Cd2AsPTe6 (Cm, No. 8)
functional: LDA
remark: doubtful: it includes the strain energy of another functional's geometry
energy relative to the composition-weighted average of CdPTe3 and CdAsTe3 in their C2/m forms: 3.620 meV atom⁻¹